Calculated properties

Q: What does RPBE//rev-vdW-DF2 give for decomposition of adsorbed CH3NCH2CHN(CH2)CH3 to adsorbed CH3NCH2CH and adsorbed CH3NCH2 on Ni/Si-terminated NiSi(111) (remark: not checked against measurements)?
A: The reaction energy (each species adsorbed separately) is -1.52 eV.

Task: estimate the RPBE//rev-vdW-DF2 result for the elementary step AlHI* + * → AlH* + I* on Al3Ti(110) with Al termination (remark: this method puts whole depositions too far uphill).
Answer: reaction energy (each species adsorbed separately) 0.21 eV

Q: What does optB88-vdW//rev-vdW-DF2 give for the reaction Zn(N(CH3)2)(C2H5)* → Zn(C2H5)* + N(CH3)2* on W(110) (remark: this method puts whole depositions too far uphill)?
A: The reaction energy (each species adsorbed separately) is -0.46 eV.

Task: estimate the rev-vdW-DF2 result for the carbon-depositing step CNH* → NH* + C* on the (10-15) face of ruthenium (remark: not checked against measurements).
Answer: reaction energy (each species adsorbed separately) 0.03 eV